DFT results

- K₃VO₄ (I4̄2m, #121): DFT (r2SCAN) elastic constant (C11) 53.4 GPa, elastic constant (C12) 27.9 GPa, elastic constant (C13) 33.7 GPa, elastic constant (C33) 44.8 GPa, elastic constant (C44) 11.4 GPa, elastic constant (C66) 7.7 GPa
- TaS₄ (C2/c, #15), p-type carriers: r2SCAN with spin–orbit coupling (remark: The undoped crystal's own electrons and holes change the coefficient by 10 μV/K or more up to 10¹⁸ per cm³ at 600 K and up to 10¹⁹ at 900 K, and the second set's often at heavier doping and lower temperature too. Those values hang on the gap, and on giving electrons and holes the same relaxation time. r2SCAN usually makes a gap too narrow. HSE06 gives these bands a gap of 1.29 eV) Seebeck coefficient at 600 K (doping 1e+18 per cm³) 562 μV/K, Seebeck coefficient at 600 K (doping 1e+19 per cm³) 484 μV/K, Seebeck coefficient at 600 K (doping 1e+20 per cm³) 288 μV/K, Seebeck coefficient at 600 K (doping 1e+21 per cm³) 97 μV/K
- MgBeSe₂ (I4̄2d, #122): DFT (r2SCAN) (remark: signs depend on the cell's orientation) second-harmonic coefficient (d14) 3.72 pm/V
- rock-salt ZnO (Fm-3m): r2SCAN with spin–orbit coupling undoped Seebeck coefficient (900 K) -444 μV/K